Task: estimate the PBE+D3(BJ) result for tetradymite-type Sb2SeTe2 (uniaxial [11-20] strain of +3%, laterally clamped).
Answer: average nearest-neighbor distance 2.990 angstrom, min. Te–1NN distance 2.989 angstrom and first-shell Te bond distance (max.) 3.010 angstrom